Compound	System	Method	Remark	Result
the reaction CH3C(O)CHCCHC* → CH2C(O)CHCCHC* + H* on Ru(0001)	-	optB88-vdW//rev-vdW-DF2	the same calculation in rev-vdW-DF2 missed its lab check	activation barrier from the adsorbed reactant 0.55 eV
the reaction cyclo[C(CC)CCCHCHCH]* → CCHCHCHC(C)CC* on Mo(321)	-	r2SCAN+rVV10//rev-vdW-DF2	the same calculation in rev-vdW-DF2 missed its lab check	activation barrier from the adsorbed reactant 0.86 eV
surface reaction IrF6_ads → IrF5_ads + F_ads on Ir(111) with 3.9 × 10¹⁴ cm⁻² of preadsorbed NH	1.03 nm² cell	RPBE//rev-vdW-DF2	the layer has a lower arrangement that the search missed; the barrier may be far too high, as the path may not begin at the reactant's lowest pose; the search may have missed a lower arrangement of the layer	activation barrier from the adsorbed reactant 0.73 eV; energy of the transition state relative to the gas-phase reactant -1.09 eV; energy of the transition state less that on the clean surface, both relative to the gas -0.35 eV
reaction Rh(hfac)* → Rh* + hfac* on Rh(211)	hfac: hexafluoroacetylacetonate	rev-vdW-DF2	this method missed its lab check; the barrier may be too low, as DFT didn't follow the whole path; the saddle is mainly another motion than the bond's breaking	activation barrier from the adsorbed reactant 0.74 eV
formation of ring-opened CHCHCHCHCHCHCHCH* from cyclo[CHCHCHCHCHCHCHCH]* on copper (111)	-	rev-vdW-DF2	this method missed its lab check; only an estimate, as no saddle converged	activation barrier from the adsorbed reactant 2.09 eV; energy of the transition state relative to the gas-phase reactant 0.28 eV
reaction chain-C6* → CCCCC* + C* on Ni/Si-terminated NiSi(111)	chain-C6: a chain of bare carbon atoms	RPBE//rev-vdW-DF2	the surface itself rearranges	activation barrier from the adsorbed reactant 1.48 eV
the reaction CHNH2* → CNH2* + H* on Ni(111)	-	RPBE//rev-vdW-DF2	-	activation barrier from the adsorbed reactant 0.12 eV
the reaction Mo(HN(CH3)2)(N(CH3)2)2N* → Mo(N(CH3)2)2N* + HN(CH3)2* on Mo/N-terminated β-Mo2N(001)	-	r2SCAN+rVV10//rev-vdW-DF2	the same calculation in rev-vdW-DF2 missed its lab check; only an estimate, as no saddle converged	activation barrier from the adsorbed reactant 1.36 eV